- reaction Ni(iPr-amd)2* → Ni(iPr-amd)* + iPr-amd* on Ni/Si-terminated NiSi(010) (axes b < a < c), iPr-amd: N,N'-diisopropylacetamidinate: r²SCAN+rVV10//rev-vdW-DF2 (remark: the same calculation in rev-vdW-DF2 missed its lab check) transition-state energy referenced to the vapour-phase reactant -3.77 eV
- elementary step MoOCl4* → MoCl4* + O* on the Si-terminated (110) surface of Mo3Si at a preadsorbed Si coverage of 8.9 nm⁻², cell cross-section 1.35 nm^2: RPBE//rev-vdW-DF2 (remark: the surface itself rearranges; only an estimate, as no saddle converged) transition-state energy referenced to the vapour-phase reactant 0.17 eV